GGA-PBEsol run on CrFe2Ni5 (I4/mmm) (remark: doubtful) finished: net magnetization = 0.7 μ_B/atom
HSE run on FePdS2 (P-6m2), -3% [0001] uniaxial strain finished: net magnetization = 0.7 μ_B/atom
r²SCAN run on Fe10Ga5Sn (Immm) (remark: doubtful: it relaxed to a cell whose proportions differ from the given one's by over 8%) finished: net magnetization = 1.6 μ_B/atom
HSE06+SOC run on Rb2MnCl6 (Fm-3m), spins up-up-down-down finished: net magnetization = 0.0 μ_B/atom